DFT results

According to rev-vdW-DF2//r²SCAN+rVV10, the reaction GaCl3(g) → GaCl2* + Cl* (dissociative adsorption) at the two atoms of one dimer (bare Si and bare Si) on otherwise Cl-passivated Si(001)-2×1 surface (2.36 nm² cell) (remark: not checked against measurements) has an adsorption energy before reaction (negative if bound) of -1.01 eV and a reaction energy (from the separated reactants to the product) of -2.23 eV.
At the r²SCAN+rVV10 level, the reaction O-Hf(NEtMe)3* + HCOOH → O-Hf(NEtMe)2(O2CH)* + HNEtMe (co-reactant's ligand exchange; following O-H* + Hf(NEtMe)4 → O-Hf(NEtMe)3* + HNEtMe; the grafted Hf is bonded to one O and one OH of the surface) on low-cristobalite SiO2(101) with 4.9 single silanol groups per square nanometre (1.63 nm² cell) (remark: not checked against measurements) shows an adsorption energy before reaction (negative if bound) of -0.79 eV and a reaction energy (from the separated reactants to the separated products, at the best site found) of -1.13 eV.